{"compound": "the reaction HCOOH* + Cl* → HCOO* + HCl* on W(110)", "method": "rev-vdW-DF2", "remark": "a lower path, on which other bonds change too, may exist", "stretched O-H bond length in the TS geometry (bond breaking) [Å]": 2.09, "TS H···Cl distance (bond formation) [Å]": 1.32, "modulus of the imaginary harmonic frequency of the transition structure on a rigid slab [cm-1]": 154, "q_ads(TS), net Bader charge [e]": -1.39, "change in forward activation energy on including zero-point energy [eV]": -0.12}